Simulation summary

Within rev-vdW-DF2, the band of the antisymmetric deformation of CH3 bonded to N (mixed with the umbrella of CH3 bonded to N; the higher in wavenumber of 2 such; 2 modes per cell) at the reacting site before the step NMe2* → MeN=CH2* + H* (earlier: NMe2 is adsorbed alone) on Ru(0001) (clean) (1.0 nm² cell) (remark: not checked against measurements) is found to have an out-of-plane IR intensity per cell of 3.1 km/mol. Within RPBE//r2SCAN+rVV10, the removal of one surface atom as Ag(g) on bare Ag(111) following nitrogen adsorption, 4.6 × 10¹⁴ cm⁻² N added (0.86 nm² cell) (remark: not checked against measurements; a rebuilt layer, which a real surface needn't reach; an upper bound; r2SCAN+rVV10's magnetism here may be an artefact) is found to have a removal energy at the easiest site found, with any ligands taken from the surface of 1.36 eV. Within transition-state theory on r2SCAN+rVV10, the reaction PH2C(CH3)3(g) → PHC(CH3)3* + H* (dissociative adsorption; PHC(CH3)3 goes to the Ge rest atom and H to the Ge adatom) at an adatom and the nearest rest atom (bare Ge and bare Ge) on clean Ge(111)-2x2, adatom model (1.66 nm² cell) (remark: this method missed its lab check on barriers) is found to have a log10 of the rate coefficient in s⁻¹ for crossing the barrier out of the adsorbed state at 300 °C of 9.7, a log10 of the rate coefficient in s⁻¹ for crossing the barrier out of the adsorbed state at 400 °C of 10.2 and a log10 of the rate coefficient in s⁻¹ for crossing the barrier out of the adsorbed state at 500 °C of 10.5. Within HSE06, a pair made of a Ti substitutional on Hf and interstitial O in hafnium oxide (#29) (charge +1, spin 1/2, about C1 symmetry, nucleus: Hf with 7 O at 2.03 to 2.25 Å, 4.61 Å from the atom with the most spin) (remark: this charge is never the stable one; the electron may be partly the host's own; the isotropic part lacks core polarization) is found to have a smallest-magnitude principal value of the ¹⁷⁷Hf hyperfine tensor of 2.78 MHz, a hafnium-177 hyperfine interaction tensor eigenvalue with the middle absolute value of 2.80 MHz and a largest-magnitude principal value of the ¹⁷⁷Hf hyperfine tensor of 4.35 MHz. Within HSE06 on r2SCAN geometries, an In atom (bonded to 6 O at 2.05 to 2.40 Å) in In-Ga-Zn oxide (amorphous, 3:1:1 metal atomic ratio) (defect-free, quenched sample 6) (remark: such values missed their lab check, which had only other elements; a learned potential made the glass) is found to have a nuclear quadrupole interaction constant C_Q(¹¹⁵In) of -215 MHz. The reaction C=C + HBr → C(Br)-CH of one molecule with one C=C bond in hydrogenated amorphous carbon with 36 atomic percent hydrogen (simulated as C96H54) (at one 1.34 Å bond picked for a low transition state, with the attacked C bonded to 3 C, and the double bond's other C to 1 H and 2 C at angles of 119° and 126° to the bond) was studied in PBE0-D3(BJ) on r2SCAN+rVV10 geometries (remark: barely checked against measurements; the glass is a bond-switching model; probably about 0.2 eV too low, to judge by coupled cluster on molecules), where its reaction barrier measured from the free molecule and the empty glass equals 0.61 eV. Within LAK on r2SCAN+rVV10 geometries, Se-site-doped 2H-WSe2 (P63/mmc) with an atomic ratio Te/(Se + Te) of 2.08% (6.7×10²⁰ cm⁻³) (bulk layered crystal, periodic array of neutral dopants, at the undoped r2SCAN+rVV10 lattice, no spin-orbit coupling) (remark: not checked against measurements) is found to have an rms electron–defect scattering matrix element of the dopant multiplied by supercell volume Ω, for q = 0.64 Å⁻¹ at 0.01 eV from the conduction band edge of 15 eV Å³. Within DD-PBE0, interstitial H in amorphous In-W oxide (In:W = 5:1) (165-atom sample no. 3) (remark: a learned potential made the glass; the activation energy is too high, to judge by measurements on In-Ga-Zn oxides) is found to have a minimax barrier for long-range diffusion starting at the lowest-energy site, charge state +1 of 1.24 eV.